Calculated properties

[HSE06] Cd6 O5 S1 in R3: theoretical electronic band gap = 1.23 eV
[HSE06+D3] Pt1 S6 Sn1 Ti1 in R3, nanosheet, 4 monolayers (remark: doubtful: the cells may differ in a second way, such as a distortion that only some of them made, so their differences needn't come from the stated change): theoretical electronic band gap = 1.69 eV
[HSE06] (110) Ba5 Bi5 Ga2 surface in C2/m, 4.5 Å slab: theoretical electronic band gap = 0.00 eV
[r²SCAN+D3(BJ)] (010) Ge2 Pd1 Pt5 Si1 surface in Amm2, 5.7 Å slab: theoretical electronic band gap = 0.00 eV
[LDA] (010) ordered PbS₀.₂Se₀.₄Te₀.₄ surface in I4mm, 9.3 Å slab: theoretical electronic band gap = 0.68 eV
[r²SCAN] (010) Hg1 Se2 Tl2 surface in Pbam, 22.8 Å slab: theoretical electronic band gap = 0.97 eV
[HSE06] (10-10) Bi1 Ga1 Te2 surface in R-3m, 7.6 Å slab: theoretical electronic band gap = 0.71 eV
[HSE06] L12 Ni₃Ge in Pm-3m: theoretical electronic band gap = 0.00 eV
[r²SCAN+D4] Ca1 Cd3 O2 S2 in Pmm2: theoretical electronic band gap = 1.16 eV
[r²SCAN] (10-10) ordered HfAs₀.₅P₀.₅ surface in R-3m, 4.3 Å slab: theoretical electronic band gap = 0.00 eV
[PBEsol] Pb1 S4 Sn2 Zn1 in P1: theoretical electronic band gap = 0.69 eV
[HSE06] (11-20) S1 Se1 Tl1 Y1 surface in P6₃mc, 4.0 Å slab: theoretical electronic band gap = 3.37 eV
[HSE06] (100) Cs1 Ga1 P1 surface in Immm, 7.7 Å slab: theoretical electronic band gap = 1.26 eV
[HISS] (110) Co1 Ir1 Sc2 surface in Fm-3m, 8.9 Å slab: theoretical electronic band gap = 0.00 eV
[HSEsol] La2Sc3 in R-3m, (11-20) surface, 6.8 Å film: theoretical electronic band gap = 0.00 eV
[r²SCAN+SOC] TiRhCu in I4mm, (110) surface, 4.4 Å film: theoretical electronic band gap = 0.00 eV
[r²SCAN] InAlGaBP4 in Pm: theoretical electronic band gap = 0.77 eV
[HSE06] C3 Cr2 Ti2 in C2/m: theoretical electronic band gap = 0.00 eV
[BEEF-vdW] Ag4 Ba1 Mg2 Zn1 in R-3m: theoretical electronic band gap = 0.00 eV
[r²SCAN] (001) Sb3 Se2 Te2 surface in C2/m, 14.3 Å slab: theoretical electronic band gap = 0.00 eV
[HSE06] (001) dilithium oxide surface in P4₂/mnm, 9.2 Å slab: theoretical electronic band gap = 4.42 eV [expt.: bulk Li2O (Fm-3m): band gap 8.0 eV (single crystal)]
[HISS+SOC] Ni1 Se1 Si1, (100) thin film, film thickness ~8 Å: theoretical electronic band gap = 0.34 eV
[HSE03] Hf3N4 in R-3m: theoretical electronic band gap = 1.79 eV [expt.: Hf3N4 (cubic Th3P4 type, I-43d): band gap 1.8 eV (nearly direct; spectroscopy combined with theory, soft X-ray spectroscopy)]
[HSE06] (100) O1 Pd1 Sc3 surface in I4/mcm, 9.0 Å slab: theoretical electronic band gap = 0.00 eV
[HSE06+D3(BJ)] Hf1 S1 Te1 in P2/m, nanosheet, 4 monolayers: theoretical electronic band gap = 0.00 eV
[HSE06] Ag2O3 in Fdd2: theoretical electronic band gap = 1.91 eV
[r²SCAN] ordered AlZrTe₀.₂₅Se₀.₇₅ in I4mm: theoretical electronic band gap = 0.00 eV
[HSE06] Ag1 Ni2 Sn4 in C2/m: theoretical electronic band gap = 0.00 eV
[HSE06] Zr8Au in I4/mmm, (100) surface, 14.3 Å film: theoretical electronic band gap = 0.00 eV
[HSEsol] (001) Al1 Au2 surface in Pnma, 17.7 Å slab: theoretical electronic band gap = 0.00 eV [expt.: bulk Al1 Au2 (phase not stated): band gap 0 eV (metallic, no gap)]
[rVV10] Co1 Si1 V1 in P6₃mc: theoretical electronic band gap = 0.00 eV
[HSE06] Ta5W3 in P4/mmm, (110) surface, 4.6 Å film: theoretical electronic band gap = 0.00 eV